* Fe(TeO3)F in P21/c: r²SCAN+U square root of the per-axis mean-square displacement (MSD) of Fe at 0 K 0.040 Å, square root of the per-axis mean-square displacement (MSD) of Te at 0 K 0.034 Å, square root of the per-axis mean-square displacement (MSD) of O at 0 K 0.060 Å, square root of the per-axis mean-square displacement (MSD) of F at 0 K 0.061 Å